Calculations on VTe2 (vanadium ditelluride) in #12 with r²SCAN+rVV10 yield a mean phonon frequency (V) of 175 cm-1 and a mean phonon frequency (Te) of 109 cm-1.
Calculations on pyrite-type CdS2 in #205 with r²SCAN yield a mean phonon frequency (Cd) of 89 cm-1 and a mean phonon frequency (S) of 245 cm-1.
Calculations on B2 Se6 Sr3 in #15 with r²SCAN+rVV10 yield a mean phonon frequency (Sr) of 105 cm-1, a mean phonon frequency (B) of 582 cm-1 and a mean phonon frequency (Se) of 138 cm-1.
Calculations on K2 O4 Zn3 in #15 with r²SCAN yield a mean phonon frequency (K) of 136 cm-1, a mean phonon frequency (Zn) of 185 cm-1 and a mean phonon frequency (O) of 385 cm-1.
Calculations on ErV2Al20 in Fd-3m with r²SCAN yield a mean phonon frequency (Er) of 85 cm-1, a mean phonon frequency (V) of 265 cm-1 and a mean phonon frequency (Al) of 247 cm-1.
Calculations on VF5 in Pnma with r²SCAN+rVV10 yield a mean phonon frequency (V) of 391 cm-1 and a mean phonon frequency (F) of 330 cm-1.
Calculations on In4 La1 Ni1 in #63 with r²SCAN yield a mean phonon frequency (La) of 97 cm-1, a mean phonon frequency (Ni) of 159 cm-1 and a mean phonon frequency (In) of 103 cm-1.
Calculations on Ba1 Fe1 K1 O3 in #64 with r²SCAN+U yield a mean phonon frequency (K) of 114 cm-1, a mean phonon frequency (Ba) of 101 cm-1, a mean phonon frequency (Fe) of 283 cm-1 and a mean phonon frequency (O) of 342 cm-1.
Calculations on O6 Ti1 V2 in #8 with r²SCAN+U yield a mean phonon frequency (Ti) of 295 cm-1, a mean phonon frequency (V) of 318 cm-1 and a mean phonon frequency (O) of 452 cm-1.
With r²SCAN, we obtain for Li2 S3 Sn1 in #15 a mean phonon frequency (Li) of 222 cm-1, a mean phonon frequency (Sn) of 139 cm-1 and a mean phonon frequency (S) of 221 cm-1.
Calculations on Fe3(O2)4(PO4)2 in C2/m with r²SCAN+U yield a mean phonon frequency of 427 cm-1, a Debye temperature of the mean phonon frequency of 819 K, a widest phonon gap of 236 cm-1, a zero point energy of 79.4 meV/atom and an isochoric specific heat at 298 K of 0.771 J/(g K).
Calculations on Ca1 F5 Ti1 in #15 with r²SCAN+U yield a mean phonon frequency (Ca) of 227 cm-1, a mean phonon frequency (Ti) of 324 cm-1 and a mean phonon frequency (F) of 271 cm-1.